Simulation summary

Q: What does r2SCAN on HSE06 geometries give for a lanthanum-for-hafnium substitution complexed with a tungsten-for-hafnium substitution in monoclinic hafnium(IV) oxide [P2_1/c, #14] (charge -2, spin 3/2, about C1 symmetry, nucleus: O with 1 Hf at 2.02 Å, 1 W at 2.03 Å and 1 La at 2.24 Å, 2.03 Å from the atom with the most spin)?
A: The quadrupole coupling eQVzz/h of ¹⁷O is -2.69 MHz and the net spin on the atom (in its Voronoi cell) is 0.107 electrons.

Task: estimate the r2SCAN on HSE06 geometries result for a nitrogen-for-oxygen substitution complexed with a nitrogen-for-oxygen substitution in rutile germanium(IV) oxide (charge -1, spin 1/2, about C1 symmetry, nucleus: O with 3 Ge at 1.87 to 1.93 Å, 2.68 Å from the atom with the most spin).
Answer: quadrupole coupling eQVzz/h of ¹⁷O 7.58 MHz and net spin on the atom (in its Voronoi cell) 0.020 electrons

Task: estimate the r2SCAN on HSE06 geometries result for hydrogen at an interstitial site complexed with hydrogen at an interstitial site in θ-aluminum(III) oxide (charge -1, spin 1/2, about C1 symmetry, nucleus: O with 3 Al at 1.77 to 1.88 Å, 2.26 Å from the atom with the most spin) (remark: this charge is never the stable one).
Answer: quadrupole coupling eQVzz/h of ¹⁷O 2.78 MHz and net spin on the atom (in its Voronoi cell) 0.038 electrons

Task: estimate the r2SCAN on HSE06 geometries result for P on Si's site next to Sn on Si's site in alpha-quartz SiO2 [P3221] (charge 0, spin 1/2, about C1 symmetry, nucleus: O with 2 Si at 1.61 to 1.62 Å, 3.33 Å from the atom with the most spin).
Answer: quadrupole coupling eQVzz/h of ¹⁷O -5.21 MHz and net spin on the atom (in its Voronoi cell) 0.035 electrons

Q: What does r2SCAN on HSE06 geometries give for Hf on Zr's site next to interstitial O in monoclinic ZrO2 [P21/c] (charge +1, spin 1/2, about C1 symmetry, nucleus: O with 1 O at 1.37 Å, 2 Zr at 2.19 to 2.30 Å and 1 Hf at 2.36 Å, 1.37 Å from the atom with the most spin) (remark: this charge is never the stable one)?
A: The quadrupole coupling eQVzz/h of ¹⁷O is -15.3 MHz and the net spin on the atom (in its Voronoi cell) is 0.162 electrons.

Q: What does r2SCAN on HSE06 geometries give for a silver-for-hafnium substitution in hafnium zirconate [Pc, #7] (polar orthorhombic phase, Hf and Zr in alternate (001) planes, charge 0, spin 1/2, about C1 symmetry, nucleus: O with 2 Hf at 2.10 to 2.14 Å, 1 Zr at 2.19 Å and 1 O at 2.20 Å, 2.2 Å from the atom with the most spin)?
A: The quadrupole coupling eQVzz/h of ¹⁷O is -4.34 MHz and the net spin on the atom (in its Voronoi cell) is 0.335 electrons.

Task: estimate the r2SCAN on HSE06 geometries result for a phosphorus-for-silicon substitution complexed with hydrogen at an interstitial site in hafnon (hafnium(IV) silicate) (charge -1, spin 1/2, about C1 symmetry, nucleus: O with 1 P at 1.73 Å and 2 Hf at 2.09 to 2.12 Å, 1.73 Å from the atom with the most spin) (remark: this charge is never the stable one; the sign means little, as η is near 1).
Answer: quadrupole coupling eQVzz/h of ¹⁷O -3.62 MHz

Q: What does r2SCAN on HSE06 geometries give for Pd on Sn's site in rutile SnO2 [P42/mnm] (charge -1, spin 1/2, about C2h symmetry, nucleus: O with 1 Pd at 2.04 Å and 2 Sn at 2.05 Å, 2.04 Å from the atom with the most spin, mean of 2 alike)?
A: The quadrupole coupling eQVzz/h of ¹⁷O is 7.83 MHz and the net spin on the atom (in its Voronoi cell) is 0.014 electrons.

Task: estimate the r2SCAN on HSE06 geometries result for a fluorine-for-oxygen substitution complexed with a germanium-for-lanthanum substitution in A-lanthanum sesquioxide (charge -1, spin 1/2, on the O site with 4 La at a mean 2.39 Å, about C1 symmetry, nucleus: O with 3 La at 2.25 to 2.34 Å, 2.65 Å from the atom with the most spin) (remark: this charge is never the stable one).
Answer: quadrupole coupling eQVzz/h of ¹⁷O -1.34 MHz and net spin on the atom (in its Voronoi cell) 0.052 electrons

Task: estimate the r2SCAN on HSE06 geometries result for a hafnium-for-magnesium substitution in magnesium monoxide (charge +1, spin 1/2, about D4h symmetry, nucleus: O with 5 Mg at 2.07 to 2.14 Å and 1 Hf at 2.17 Å, 2.17 Å from the atom with the most spin, mean of 4 alike).
Answer: quadrupole coupling eQVzz/h of ¹⁷O 0.91 MHz and net spin on the atom (in its Voronoi cell) 0.066 electrons